crystal	space group	theory	remark	mean high-frequency relative permittivity	mean phonon thermal conductivity κph at a temperature of 300 K [W/(m K)]	300 K lattice thermal conductivity (LTC) transverse to the c axis [W/(m K)]	lattice contribution to the c-axis thermal conductivity at 300 K [W/(m K)]	mean phonon thermal conductivity κph at 300 K, excluding phonon-isotope scattering [W/(m K)]	n_avg (long-wavelength limit, mean over directions)
NaCa2BiO	P4/mmm	PBEsol	doubtful	12.93	3.636	3.831	3.247	3.659	3.596